orthorhombic TiAcO₃ (space group Pnma, No. 62), bands: r2scan, kelvin: 600 | r²SCAN+DMFT on the frontier bands at 600 K | z component of the instantaneous local moment in frontier-band DMFT 1 Bohr magnetons